Relaxed structures from a DFT study of RuCp2 adsorbed on hydroxylated β-Ga2O3(010), with 5.8 terminal OH and 5.8 bridging OH per nm²

They can include metastable forms and reference structures, such as a clean host or a free molecule. Learned potentials proposed many of the starting structures, and made any amorphous part.

A slab (C10Ga48H42O88Ru), relaxed in r2SCAN+rVV10 with the first 64 atoms held:
189
Lattice="11.595 0 0 -2.9132 11.8541 0 0 0 33" pbc="T T F"
H 0.086 2.013 5
H 5.877 2.017 5.003
H 3.481 5.823 5.08
H 9.279 5.826 5.08
H 0.776 6.104 5.14
H 6.575 6.106 5.142
H 3.143 9.469 5.338
H 8.938 9.467 5.337
O 2.661 6.245 5.365
O 8.458 6.245 5.366
O -0.102 5.953 5.536
O 5.697 5.956 5.538
O 2.764 10.25 5.752
O 8.56 10.249 5.751
O -0.211 1.915 5.909
O 5.583 1.913 5.912
H -0.789 7.461 6.334
H 5.008 7.463 6.335
H 4.661 0.448 6.402
H 10.461 0.448 6.402
H -1.98 11.414 6.382
H 3.818 11.414 6.382
H 4.384 3.201 6.571
H 10.173 3.206 6.567
Ga 0.117 4.928 7.009
Ga 5.914 4.929 7.009
Ga 2.827 6.977 6.999
Ga 8.624 6.977 7
O 1.466 0.061 7.066
O 7.263 0.061 7.067
O -1.32 7.886 7.054
O 4.476 7.888 7.054
O 1.3 11.826 7.138
O 7.098 11.827 7.137
O 1.547 3.789 7.156
O 7.344 3.789 7.156
O 4.306 3.982 7.152
O 10.102 3.982 7.155
O 1.374 8.075 7.207
O 7.172 8.075 7.207
Ga 1.709 9.922 7.244
Ga 7.506 9.922 7.244
Ga 1.116 1.959 7.26
Ga 6.912 1.959 7.261
Ga 2.921 4.041 8.534
Ga 8.717 4.042 8.535
Ga 4.236 1.048 8.644
Ga 10.034 1.049 8.644
O 2.686 2.036 8.598
O 8.483 2.036 8.598
O 0.06 5.902 8.586
O 5.857 5.903 8.587
O 2.857 5.961 8.554
O 8.654 5.961 8.554
Ga -0.029 7.827 8.558
Ga 5.768 7.827 8.558
O 0.17 9.835 8.603
O 5.967 9.835 8.604
Ga -1.381 10.825 8.586
Ga 4.416 10.825 8.587
O 2.834 9.941 8.747
O 8.632 9.941 8.747
O 0.025 1.931 8.768
O 5.823 1.93 8.769
O -1.292 7.88 10.039
O 4.506 7.877 10.042
O 1.543 3.849 10.138
O 7.339 3.852 10.133
O 4.151 3.982 10.052
O 9.946 3.982 10.051
Ga -0.034 4.839 10.072
Ga 5.762 4.846 10.08
Ga 2.897 7.002 10.07
Ga 8.697 7.002 10.073
O 1.329 8.012 10.136
O 7.129 8.01 10.141
O 4.275 0.047 10.185
O 10.074 0.047 10.187
Ga 1.328 1.873 10.223
Ga 7.127 1.875 10.213
Ga 1.544 9.99 10.207
Ga 7.349 9.99 10.214
O -1.404 11.817 10.156
O 4.395 11.818 10.151
O 8.575 2.06 11.648
Ga 2.992 4.044 11.575
Ga 8.782 4.051 11.57
O 0.047 5.899 11.575
O 5.841 5.896 11.594
O 2.817 5.962 11.59
O 8.611 5.966 11.594
Ga -0.13 7.817 11.567
Ga 5.674 7.812 11.569
O 0.086 9.807 11.642
O 5.896 9.794 11.643
Ga 4.35 1.065 11.724
Ga 10.155 1.065 11.728
O 5.963 1.932 11.741
O 2.775 2.06 11.661
O 2.705 9.936 11.736
O 8.506 9.939 11.748
Ga -1.482 10.819 11.713
Ga 4.322 10.796 11.689
O 0.175 1.923 11.751
O 4.284 3.988 13.023
O 10.079 4.007 13.013
O -1.422 7.858 13.018
O 4.385 7.876 13.016
Ga 0.075 4.889 13.097
Ga 5.867 4.882 13.124
Ga 2.799 6.99 13.115
Ga 8.595 6.958 13.142
O 1.232 7.958 13.141
O 4.275 0.032 13.246
O 10.076 0.028 13.245
Ga 7.226 1.897 13.217
O 1.63 3.901 13.191
O 7.433 3.909 13.167
O 7.039 7.947 13.181
Ga 1.431 9.956 13.215
Ga 7.241 9.956 13.235
O 4.381 11.82 13.224
Ga 1.426 1.9 13.269
O -1.428 11.832 13.266
Ga 8.993 3.995 14.542
Ga 5.49 7.846 14.539
Ga -0.311 7.852 14.532
O 8.592 2.146 14.604
O 2.828 2.16 14.638
Ga 3.192 4.016 14.551
O 2.819 5.93 14.63
O 5.856 5.941 14.644
O 0.091 5.965 14.607
O 0.046 9.698 14.587
O 5.838 9.709 14.599
O 0.053 1.948 14.678
O 5.9 1.948 14.713
O 8.642 5.891 14.676
O 2.74 9.878 14.73
O 8.539 9.907 14.749
Ga 4.253 1.031 14.806
Ga 10.028 1.024 14.803
Ga -1.399 10.805 14.809
Ga 4.381 10.799 14.764
H -0.059 2.758 15.219
H -0.355 5.468 15.336
H 5.314 5.472 15.344
H 3.319 6.392 15.352
H 9.156 6.396 15.371
H 2.193 10.297 15.436
H 6.453 1.624 15.451
H 8.003 10.317 15.469
O 10.369 4.035 15.84
H 6.769 3.713 16.015
O 4.239 4.372 16.022
O -1.371 7.535 16.022
O 4.453 7.575 16.046
O 1.536 11.841 16.28
O 4.403 11.776 16.299
O 7.276 11.851 16.284
H -1.755 8.317 16.43
H 4.039 8.368 16.394
O -1.197 11.529 16.445
H 4.629 3.671 16.558
H 0.646 11.678 16.647
H 0.946 0.184 16.722
H 10.047 3.995 16.748
H 3.535 11.748 16.73
H 6.4 11.68 16.663
C 7.24 3.886 16.972
H 8.329 1.964 17.364
H 6.534 5.95 17.482
H 3.804 2.127 17.748
C 8.055 2.954 17.698
C 7.102 5.074 17.757
C 4.3 2.417 18.663
Ru 6.265 3.379 18.854
C 8.432 3.58 18.927
H 3.578 4.506 19.007
C 7.841 4.883 18.963
H 5.455 0.573 19.177
C 4.158 3.662 19.348
C 5.163 1.58 19.432
H 9.048 3.141 19.697
H 7.938 5.598 19.765
C 5.547 2.303 20.602
C 4.926 3.59 20.55
H 5.023 4.37 21.289
H 6.194 1.942 21.386
